We ran r²SCAN+U on Ga2MoO6V (space group C2/c, No. 15) and found that its mean spins with what they induce (V) is 2 μB and its mean spins with what they induce (Mo) is 3 μB.